1. KLiLaTe4 (space group P4/nmm): r²SCAN+rVV10 nearest neighbours (Li–Te) 2.79 Å, nearest neighbours (Te–Te) 3.16 Å, nearest neighbours (La–Te) 3.28 Å, nearest neighbours (K–Te) 3.49 Å
2. LaSn2Bi3 (space group Pmc2_1): r²SCAN+rVV10 nearest neighbours (Sn–Bi) 2.95 Å, nearest neighbours (La–Bi) 3.35 Å
3. V5Mn4Co (space group P4/mmm): r2SCAN interband ε2 (0.5 eV) 67, interband ε2 (0.75 eV) 42, interband ε2 (1 eV) 33, interband ε2 (1.25 eV) 27, interband ε2 (1.5 eV) 25, interband ε2 (2 eV) 20
4. HfVGaN (space group P-3m1): r2SCAN formation energy -1.00 eV per atom
5. K3Ac3ZrS8 (space group R-3m): HSE06 calculated band gap 3.10 eV
6. V6Ge2P (space group P-62m): r2SCAN colour CIELAB (L*) 80, colour CIELAB (a*) 1, colour CIELAB (b*) 4, colour CIELAB (C*) 4
7. Y2Ni3B6 (space group Cmmm): r2SCAN elastic constant (C44) 152 GPa, elastic constant (C55) 168 GPa, elastic constant (C66) 147 GPa
8. Tl3Tb2HoSe6 (space group C2/m): r²SCAN+rVV10 electron density of states mass 3.4 m_e, effective density of conduction states at 300 K 1.6e+20 per cm³, distance to the next conduction band 0.07 eV, hole mass 0.28 m_e, hole density of states mass 0.30 m_e, effective density of valence states at 300 K 4.2e+18 per cm³
9. La5CoGa (space group C2/c): r2SCAN plasma frequency 1.98 eV, rms Fermi velocity 2.34 ×10⁵ m/s, resistivity times mean free path 31.3 ×10⁻¹⁶ Ω m², lowest plasma frequency 1.61 eV, highest plasma frequency 2.16 eV, resistivity times mean free path along best axis 27.6 ×10⁻¹⁶ Ω m²
10. Pt8Ga2Ge (space group C2/m): r2SCAN electrons per atom (filled shells, Ge 4s) 1.3, band centre from the Fermi level (filled shells, Ge 4s) -10.36 eV, electrons per atom (filled shells, Ge 4p) 2.7, band centre from the Fermi level (filled shells, Ge 4p) -5.25 eV
11. RbK2VBr6 (space group R3): HSE06 calculated least direct gap 2.99 eV
12. Y5CS4 (space group I4/mmm): r2SCAN permittivity at 633 nm (ε1) 0.43, permittivity at 633 nm (ε2) 5.4